DFT-PBEsol gives Ga3AlN3Sb [Cm] ((001) biaxial strain, ε = -2.4%) a volume of 14.2 Å³/atom.
vdW-DF-cx predicts that ZnSiPSb [I212121] (remark: doubtful: it includes the strain energy of another functional's geometry) has a ΔEf of -0.04 eV atom⁻¹.